r2SCAN meta-GGA gives tetragonal Y₂MgRh₄Sn₃ in P4̄m2 a unscreened plasma energy of free electrons of 3.94 eV, a least unscreened plasma energy over polarisations of 3.65 eV, a lowest plasmon of 14.20 eV, a plasmonic quality −ε1/ε2 at 633 nm of 0.08, a sunlight absorbed by an opaque piece of 41 % and a daylight through a 10 nm film of 27 %.

r2SCAN+rVV10 predicts that rhombohedral K₄Ac₃PuTe₈ in R3̄m has an electrons per atom (filled shells, K 3p) of 6.0, a band centre from the valence band top (filled shells, K 3p) of -13.64 eV, an electrons per atom (filled shells, Ac 6d) of 1.8, an electrons per atom (filled shells, Ac 5f) of 0.4, a band centre from the valence band top (filled shells, Ac 5f) of -2.14 eV and an electrons per atom (filled shells, Pu 6d) of 2.0.